Calculated properties

According to r²SCAN with HSE06 band edges, Si on N's site in Si2(CN2)N2 [Aea2] (site 8b at 0.03 0.09 0.06, in equilibrium with the phases into which the crystal would decompose) (remark: further charges may be stable) has a defect formation energy at mid-gap of 7.36 eV. According to r²SCAN, the (011) surface of MoW2Ta [Immm, no. 71] (top layer Mo, then W and, on the other side, top layer W, then Ta) has a mean surface excess energy per unit area of 3.76 J m-2 and an average of the principal surface stresses (mean of both faces, tension positive) of 2.8 N/m. According to r²SCAN+rVV10 with HSE06 band edges, interstitial H in KBiS2 [R-3m] (in the growth that favours it most) has a defect formation energy at mid-gap of 0.93 eV. At the r²SCAN with HSE06 band edges level, a selenium monovacancy in ZnMgSeS [P3m1, no. 156] (remark: further charges may be stable) shows a number of unpaired electrons (q = +2) of 0.00, a number of unpaired electrons (q = +1) of 1 and a number of unpaired electrons (q = 0) of 0.00.